Simulation summary

According to r²SCAN, the H_i–S_Cu defect pair in Cu (copper) [Fm-3m] (supercell of 108 sites, pair distance 3.19 Å, 3 shared host neighbours, H with 6 neighbouring Cu) has a relaxation volume difference ΔΩ$_{rel}$ (pair minus sum of isolated defects) of 0.4 Å³, a maximum displacement d$_{max}$ of the host atoms of 0.07 Å, a q$_{Bader}$(H) of -0.29 e, a shortest hydrogen-copper distance of 1.80 Å, a q$_{Bader}$(S) of -0.75 e and a shortest sulfur-copper distance of 2.45 Å.
According to r²SCAN, the Ti_Al + N_i defect complex in Al (aluminium) [Fm-3m] (supercell of 108 sites, pair distance 3.51 Å, 2 shared host neighbours, N with 4 neighbouring Al) has a relaxation volume difference ΔΩ$_{rel}$ (pair minus sum of isolated defects) of 0.8 Å³, a maximum displacement d$_{max}$ of the host atoms of 0.20 Å, a q$_{Bader}$(Ti) of 0.89 e, a shortest titanium-aluminum distance of 2.76 Å, an off-center displacement of Ti of 0.10 Å and a q$_{Bader}$(N) of -2.46 e.